Computed values

formula  symmetry  system  method  surface energy per unit area [J/m²]
Ti2Co2Pd  P4/mbm  (101) surface, 5.3 Å film  EAM (force field)  1.65
rhombohedral Cu2MgSe2  R-3m  (11-20) surface, 15.7 Å thick film  MACE-MPA-0 (machine-learned potential)  0.40
tetragonal Al3CuAg3  I4mm  (110) surface, 10.5 Å thick film  r²SCAN  0.99
V4Cr5  I4/mmm  (110) surface, 12.2 Å film  PET-OMat-S (machine-learned potential)  2.82